DFT results

Calculations on Nb6BiSb (Pm-3) with SevenNet-0 (machine-learned potential) yield an enthalpy of formation of -0.07 eV/atom.
Calculations on ordered Sc0.5Al0.5N (Pna21) with GGA-PBEsol yield an enthalpy of formation of -1.59 eV/atom.
Calculations on 1T-HfSe2 (P-3m1) with rSCAN (remark: doubtful: it includes the strain energy of another functional's geometry) yield an enthalpy of formation of -1.55 eV/atom.
Calculations on Ga2TeSe (P3m1) with r²SCAN (remark: doubtful: it includes the strain energy of another functional's geometry) yield an enthalpy of formation of -0.54 eV/atom.
With r²SCAN, we obtain for Zn2C (P42/mnm) an enthalpy of formation of 0.55 eV/atom.
Calculations on ditantalum carbide (P-31m) with DFT-LDA yield an enthalpy of formation of -0.60 eV/atom. In the lab, Ta2C (P-3m1) shows a formation enthalpy of -197.5 kJ/mol (298 K).
Calculations on Be2AlNi3 (P-3m1) with r²SCAN yield an enthalpy of formation of -0.48 eV/atom.
With PET-OMat-S (machine-learned potential), we obtain for ordered Cd0.5Mg0.375Zn0.125Se0.375Te0.625 (Pm) an enthalpy of formation of -0.69 eV/atom.
With rev-vdW-DF2, we obtain for SnGeSe4 (P2/m) (remark: doubtful: it includes the strain energy of another functional's geometry) an enthalpy of formation of -0.21 eV/atom.
Calculations on NbSb5O6 (I4/mmm) with r²SCAN+rVV10 yield an enthalpy of formation of -0.83 eV/atom.
Calculations on ordered Hf0.8Zr0.2N (Immm) with optB88-vdW (remark: doubtful: it includes the strain energy of another functional's geometry) yield an enthalpy of formation of -2.04 eV/atom.
With GGA-PBE, we obtain for InAlSe3 (R32) an enthalpy of formation of -0.60 eV/atom.